Calculated properties

| Compound | Symmetry | Case | Theory | S (n-type, 10²⁰ cm⁻³, 300 K, τ ∝ 1/DOS) [μV K⁻¹] | p-type Seebeck coefficient S (10²⁰ cm⁻³, 300 K, DOS-proportional scattering) [μV K⁻¹] |
|---|---|---|---|---|---|
| orthorhombic HgYCsTe3 | Cmcm | temperature: 300, doping: 20 | scattering in proportion to the density of states in r2SCAN with spin-orbit coupling | -24 | 34 |
| tetragonal GaCd2CuTe4 | I-42m | temperature: 300, doping: 20 | scattering in proportion to the density of states in r2SCAN with spin-orbit coupling | 13 | 69 |